First-principles data

formula; symmetry; case; functional; E_f [eV atom⁻¹]; experiment
SnNbHTe; R3m, no. 160; -; r²SCAN; -0.18; -
PdGeSe; Pmn21, no. 31; -; r2SCAN+rVV10; -0.41; -
La3SbN; Pm-3m, no. 221; -; r2SCAN+rVV10; -1.26; -
Ra10V6O25; P-6, no. 174; -; r²SCAN; -3.03; -
Mg2PdO4; Imma, no. 74; -; r²SCAN; -1.94; -
CsCdSb; P63/mmc, no. 194; -; r2SCAN+rVV10; -0.52; -
SrCa2Cd; Cmcm, no. 63; -; PBEsol; -0.17; -
K2MgPdF6; I4/mmm, no. 139; without spin polarization; rev-vdW-DF2; -2.64; -
ZrNiAl5; P4/mmm; -; PBEsol; -0.48; -
ZrI; P4/nmm, no. 129; -; rev-vdW-DF2; -0.34; -
CuZr3Te6; P31m, no. 157; -; r²SCAN; -0.91; -
MgCrMoO4; P4122, no. 91; -; r2SCAN+U; -2.43; -
Ba3Mg8Ge6; I4/mmm, no. 139; -; r²SCAN; -0.52; -
SrPtRh2O6; C2/c, no. 15; -; r²SCAN; -1.34; -
Cs2RbYF6; P-1, no. 2; -; r²SCAN; -3.58; -
wurtzite BSb; -; -; HSE06; 0.30; -
NbMoB4; P6/mmm, no. 191; -; r²SCAN; -0.51; -
NaCu3S8; R-3; -; r²SCAN; -0.26; -
Cs2RuONI5; Pnma, no. 62; -; r2SCAN+rVV10; -0.92; -
PtCuAl2; Fm-3m; -; r²SCAN; -0.69; -
Ir3Pb7; Im-3m, no. 229; -; r²SCAN; 0.08; -
KPb3SbTe5; R3m; -; r2SCAN+rVV10; -0.54; -
rock-salt SnAs; Fm-3m; -; r²SCAN; -0.05; -
SrLaO2I; Cmcm, no. 63; -; HSE06; -2.93; -
Ba3H4I2; P3m1, no. 156; -; r2SCAN+rVV10; -1.19; -
HfTiMo; Imma, no. 74; -; r²SCAN; -0.06; -
Y3Sc6Tl2PbC3; P-3m1; -; r²SCAN; -0.71; -
parascandolaite (KMgF3); -; -; r²SCAN; -3.58; -
ScI3; R-3, no. 148; -; r2SCAN+rVV10; -1.44; formation enthalpy = -531.7 kJ/mol (298 K)
RbSbF6; R-3, no. 148; -; r²SCAN; -2.79; -
La2I; P-3m1; -; r²SCAN; -0.76; -
Co2TaTe2; Pnma, no. 62; -; r2SCAN+rVV10; -0.25; -